At the hybrid DFT (HSE06) level, the (001) surface of wolframite-type MgMoO4 [P2/c] (ending in O over O and MgMo, from the bulk band edges) shows an electron affinity of 5.01 eV.

According to r2SCAN+rVV10, the (001) surface of Ba3SnP3 [P21/c] (ending in Ba over Ba and Sn, from the bulk band edges) has an electron affinity of 1.76 eV.

According to DFT (r2SCAN), the (100) surface of Ba2Sn [Pnma] (ending in Ba over Ba and 2 Sn, from the bulk band edges) has an electron affinity of 1.69 eV.

At the DFT (r2SCAN) level, arsenopyrite-type RuSbS (100) (Sb termination above Ru, from the bulk band edges) shows an electron affinity of 3.90 eV.

At the hybrid DFT (HSE06) level, anti-Ruddlesden-Popper Sr₄P₂O (101) [I4/mmm] (SrO termination above Sr, from the bulk band edges) shows an electron affinity of 0.68 eV.

According to DFT (r2SCAN), SrAl₂O₄ (001) [C2] (O termination above Al, from the bulk band edges) has an electron affinity of 2.73 eV.

At the hybrid DFT (HSE06) level, the (10-2) surface of BiMgVO5 [P21/c] (ending in O over BiO, O, V, Mg and O, from the bulk band edges) shows an electron affinity of 3.44 eV.

According to hybrid DFT (HSE06), 2H-AlN (101̄0) (AlN termination above AlN, from the bulk band edges) has an electron affinity of 1.07 eV. Experiment gives AlN (wurtzite, P63mc) an electron affinity of 1.9 eV (298 K).

According to hybrid DFT (HSE06), KAsF₆ (101̄1) [R3̄m] (a half layer of K termination above 2 F, from the bulk band edges) has an electron affinity of 1.34 eV.

At the hybrid DFT (HSE06) level, La₃CuSiS₇ (112̄0) [P6₃] (a half layer of Cu₂Si₂S₂ termination above 2 S, from the bulk band edges) shows an electron affinity of 3.29 eV.

According to hybrid DFT (HSE06), NiGeO₃ (011̄2) [R3̄] (O termination above O and NiGe, from the bulk band edges) has an electron affinity of 3.00 eV.

According to hybrid DFT (HSE06), the (10-11) surface of SrIr2P2 [P3221] (ending in SrIr over P, from the bulk band edges) has an electron affinity of 2.79 eV.

According to r2SCAN+U, the (10-10) surface of FeAl2F9 [P-3m1] (ending in half a plane of F over AlF, 2 F and FeF, from the bulk band edges) has an electron affinity of 7.16 eV.

According to hybrid DFT (HSE06), a (201) slab of WO(P₂O₇) [C2/m] (O termination above 2 O, P (out of OP), a half layer of W, O (out of OP), 2 O and O, from the bulk band edges) has an electron affinity of 5.02 eV.

According to hybrid DFT (HSE06), L21 Ru₂CrGe (100) (CrGe termination above 2 Ru, from the bulk band edges) has an electron affinity of 2.70 eV.

According to r2SCAN+rVV10, Bi₄SiTe₇ (0001) [P3̄m1] (Te termination above Bi and Te, from the bulk band edges) has an electron affinity of 4.26 eV.